Simulation summary

1. zinc-blende InAs in F-43m, Si on As's site, charge -1: r²SCAN (remark: the host's gap nearly or wholly closes in this functional) stretching force constant between Si and In (the 4 nearest In) 6.7 eV/Å²